First-principles data

When Zr3Pd2Pt [P21/m, monoclinic] is calculated with DFT (r2SCAN), the energy of formation is -0.9 eV/atom.